First-principles data

AsPt$_{5}$Si [P4/mmm, No. 123] by MACE-MPA-0 (machine-learned potential) (remark: doubtful: the cell is unstable against strain in DFT) => shear modulus (Hill average) 29.39 GPa, Young's modulus (Hill average) 84.39 GPa, elastic constant C11 236.0 GPa, elastic constant C12 230.5 GPa, elastic constant C13 186.8 GPa, elastic constant C33 290.1 GPa
Na2HPS4 [P1] by DFT-LDA (remark: doubtful: it includes the strain energy of another functional's geometry) => energy of formation -0.73 eV per atom